First-principles data

Pd3InAs (space group P1, No. 1), neutral indium vacancy (site 1 of 2), 30-site supercell; DFT (PBEsol); DOS near E_F (about ±0.4 eV) 0.426 states/eV per atom